Computed values

When trigonal MgCd3Zn2Se6 (magnesium cadmium zinc selenide) (P3m1, trigonal) is calculated with DD-r²SCANH, the computed band gap E_g is 2.30 eV. We ran r2SCAN on tetragonal SnSi3 (tin silicide) (P-4m2, tetragonal) (-1.5% [100] uniaxial strain) and found that its computed band gap E_g is 0.22 eV. When trigonal Zn3S2Te (P3m1, trigonal) is calculated with HSE06, the computed band gap E_g is 1.26 eV. We ran CAM-B3LYP on Rb2LaBiTe2S2 (P2/m) and found that its computed band gap E_g is 4.82 eV. When monoclinic Sc4S2TeSeH4 (C2/m, monoclinic) is calculated with optB88-vdW, the computed band gap E_g is 1.02 eV. When orthorhombic In2AlAs2Sb (Imm2, orthorhombic) is calculated with r²SCAN+D4, the computed band gap E_g is 0.40 eV. We ran LDA (VWN) on NbMo5 (Cmmm) and found that its computed band gap E_g is 0.00 eV. We ran HSE03 on Hf2Ti2AsSb (I4mm) and found that its computed band gap E_g is 0.00 eV. When tetragonal Pb2Fe2OS2F2 (I4/mmm, tetragonal) (-3% equibiaxial strain in (001)) is calculated with PBEsol, the computed band gap E_g is 0.00 eV. We ran PBEsol+SOC on cubic Y-Ti-In-Ga compound YTiInGa (F-43m, cubic) (remark: not the ground state) and found that its computed band gap E_g is 0.00 eV. We ran AM05 on orthorhombic Zr3Ge3Ta2C2 (Fmmm, orthorhombic) and found that its computed band gap E_g is 0.00 eV. We ran GW (G0W0 from r²SCAN) on Mg3Zn2Se5 (R-3m) and found that its computed band gap E_g is 1.66 eV.